{"compound": "UIrGe2", "space_group": "Immm", "method": "LDA (VWN)", "density of states within about 0.4 eV of the Fermi level [states/eV per atom]": 1.745, "spin polarisation near the Fermi level [%]": 68.81, "largest spin moment on one atom [μB]": 1.810}
{"compound": "Nb2V2PdIn", "space_group": "Cmm2", "system": "-2.4% uniaxial strain along [010], other dimensions held", "method": "r2SCAN meta-GGA", "density of states within about 0.4 eV of the Fermi level [states/eV per atom]": 0.742, "energy relative to the unstrained cell [meV/atom]": 9.033, "uniaxial stress, positive in tension [GPa]": -7.199}
{"compound": "ZrTi3V8N4", "space_group": "I4mm", "method": "r2SCAN meta-GGA", "density of states within about 0.4 eV of the Fermi level [states/eV per atom]": 0.784}
{"compound": "CaCo3CuB", "space_group": "P6/mmm", "system": "+1.5% biaxial strain parallel to (0001)", "method": "DFT-LDA", "density of states within about 0.4 eV of the Fermi level [states/eV per atom]": 1.148, "spin polarisation near the Fermi level [%]": -56.76, "largest spin moment on one atom [μB]": 0.814}
{"compound": "Nb2V2Pt", "space_group": "P2/m", "method": "TASK", "density of states within about 0.4 eV of the Fermi level [states/eV per atom]": 1.026}
{"compound": "Hf2Ti2Cr3N7", "space_group": "R3m", "system": "12 GPa", "method": "TM", "density of states within about 0.4 eV of the Fermi level [states/eV per atom]": 0.270, "spin polarisation near the Fermi level [%]": -40.02, "largest spin moment on one atom [μB]": 2.174}
{"compound": "Zr8Co2N", "space_group": "C2/m", "system": "uniaxial strain ε = +1.2% along [010]", "method": "vdW-DF", "remark": "doubtful: the average over energy may be far from the value at the Fermi level itself, and can even change the other way", "density of states within about 0.4 eV of the Fermi level [states/eV per atom]": 0.955}
{"compound": "NpNi2Ge2", "space_group": "P4/mmm", "system": "uniaxial strain ε = +1% along [001]", "method": "PBEsol+SOC", "remark": "doubtful", "density of states within about 0.4 eV of the Fermi level [states/eV per atom]": 1.785, "largest spin moment on one atom [μB]": 3.101, "largest orbital moment on one atom, in size [μB]": 3.229}